Calculated properties

## PdAuIn2 (P-3m1), (10-10) face, 14.5 Å slab
HSE06 results
calculated bandgap energy: 0.00 eV

## Hf2ZrCN2 (Immm)
HSE06 results
remark: doubtful: it includes the strain energy of another functional's geometry
formation energy from the elements: -1.61 eV atom⁻¹

## Ga3Al5P4As4 (R3m), neutral As-on-Ga antisite (next to 1 As and 3 P), 48-atom cell, from the pure elements
HSE06 results
remark: doubtful: it includes the strain energy of another functional's geometry
defect formation energy: 2.66 eV

## Co6Cu (C2/m)
PBEsol+DMFT results
largest paramagnetic-state d-shell local moment at long times: 0.783 μ_B
largest unscreened (instantaneous) d-shell local moment: 1.605 μ_B
ratio of the quasiparticle effective mass to the band mass: 2.185